First-principles data

monoclinic La2Al2SeS3 (Pm, no. 6) by vdW-DF-C09 (remark: doubtful: it includes the strain energy of another functional's geometry) -> energy of mixing from LaAlSe2 and LaAlS2 in the P21/m structure 12.98 meV/atom
La2Al2Se3S (Pm) by LDA (remark: doubtful: it includes the strain energy of another functional's geometry) -> energy of mixing from LaAlSe2 and LaAlS2 in the P21/m structure 11.43 meV/atom